Calculated properties

The recoil ejection of MoO from the surface of monolayer of MoS2, then modified (S replaced by O: 2.9 per nm²) (kick along the outward normal to the group MoO as a whole with ligands that it shared with its neighbours, which has 4 Mo-S, 1 Mo-O and 2 O-Mo bonds to the surface and whose Mo lies 1.66 Å below the highest atom, 1.40 nm² cell at 0 K, one trajectory after a recoil of 19.29 eV) was studied in r2SCAN molecular dynamics, where its E_kin,⊥(MoO) at t = 9.31 fs equals 15.71 eV, its E_kin,⊥(MoO) at t = 20.25 fs equals 10.00 eV, its E_kin,⊥(MoO) at t = 32.72 fs equals 8.25 eV, its E_kin,⊥(MoO) at t = 46.12 fs equals 7.87 eV, its E_kin,⊥(MoO) at t = 60.26 fs equals 6.91 eV and its E_kin,⊥(MoO) at t = 75.11 fs equals 5.45 eV.